First-principles data

compound & symmetry & system & theory & remark & surface energy [J/m²] \\
\hline
Ag2GaAl4 & R-3m & (11-20) surface, 7.5 Å film & DFT-PBEsol & - & 0.97 \\
Au₈Ir & I4/mmm, no. 139 & (110) surface plane, 12.2 Å thick & DFT (LDA) & doubtful: it includes the strain energy of another functional's geometry & 1.66 \\
NiPdF₂ & R3̄m, no. 166 & (112̄0) surface plane, 7.1 Å thick & BLYP & doubtful: it includes the strain energy of another functional's geometry & 0.46 \\
tetragonal InAgSe₂ & - & (110) surface plane, 4.3 Å thick & DFT-PBEsol & - & 0.30 \\
Zr5CN4 & Immm & (010) surface, 9.1 Å film & DFT-r2SCAN & - & 1.57 \\
ThCr2Si2-type Fe₂TbGe₂ & - & (100) surface plane, 7.9 Å thick & DFT-PBEsol & - & 1.88 \\
Zn₂CaSb₂ & Amm2, no. 38 & (110) surface plane, 12.2 Å thick & DFT (LDA) & doubtful: it includes the strain energy of another functional's geometry & 0.79 \\
Al₂BaTe₄ & P4/nbm, no. 125 & (100) surface plane, 16.9 Å thick & BLYP+D3 & doubtful: it includes the strain energy of another functional's geometry & 0.37 \\
Cs₃BP₂ & C2/c, no. 15 & (110) surface plane, 13.2 Å thick & PET-OMat-S (machine-learned potential) & - & 0.14 \\
SrZn2Ge2 & P4/nmm & (100) surface, 4.3 Å film & PET-OMat-S (machine-learned potential) & - & 0.62 \\
Bi₂MgSr₂ & Cmc2₁, no. 36 & (100) surface plane, 7.3 Å thick & r²SCAN+SOC & doubtful: it includes the strain energy of another functional's geometry & 0.74 \\
Au₆GeBi₂ & P3̄m1, no. 164 & (101̄0) surface plane, 10.1 Å thick & HSE12 & doubtful: it includes the strain energy of another functional's geometry & 0.53 \\